CuMgP (P4/nmm, tetragonal) by DFT (r2SCAN) => lowest optical phonon at the zone centre (negative if imaginary) 99.98 cm⁻¹
Zn₂Cd₄Se₂Te₃S (P1, triclinic), -1% (100) biaxial strain by DFT (r2SCAN) => energy relative to the unstrained cell 1.671 meV/atom, mean in-plane stress, positive in tension -0.940 GPa
HfTaNbC3 (P3m1), +2.4% biaxial strain in the (11-20) plane by PET-MAD-S 1.6 (machine-learned potential) => energy relative to the unstrained cell 20.02 meV/atom, mean in-plane stress, positive in tension 11.31 GPa
Sn2Ge3C5Si2 (P1) by hybrid DFT (HSE06) (remark: doubtful: it includes the strain energy of another functional's geometry) => formation energy 0.66 eV per atom
GdCuMnGe2 (I-4m2), -2.4% biaxial strain in the (100) plane by DFT (PBEsol) => lattice constant c 10.23 Å, density 8.553 g/cm³, mean distance to the nearest neighbour 2.526 Å, shortest distance from Cu to its first shell of neighbours 2.385 Å, longest distance from Cu to its first shell of neighbours 2.415 Å, strain normal to the (100) plane 1.990 %
Ge₅Si₂C (Cmm2, orthorhombic), under 8 GPa pressure by DFT (PBEsol) => volume 17.4 Å³ per atom
Sc₄HgAs₄Se (R3m, rhombohedral) by hybrid DFT (HSE06) => theoretical smallest direct gap 2.202 eV
Ta₂TiC₂ (Immm, orthorhombic) by hybrid DFT (HSE06) => formation energy -0.79 eV per atom
InGeSbTe₃ (P3m1, trigonal) by DFT (r2SCAN) => density 6.285 g/cm³, mean distance to the nearest neighbour 3.049 Å, lattice constant a 4.371 Å, lattice constant c 11.05 Å, mean distance from the Sb site to its 6 nearest neighbours 3.103 Å
GaHf₄P (I422, tetragonal) by DFT (PBEsol) (remark: without LO-TO splitting) => highest zone-center phonon frequency 292 cm⁻¹
Ru₂TiSb (P4/mmm, tetragonal) by PET-MAD-S 1.6 (machine-learned potential) => volume 15.5 Å³ per atom
CaMgGe₂P₄ (I4̄, tetragonal) by r2SCAN+SOC => mean electron effective mass 0.27 electron masses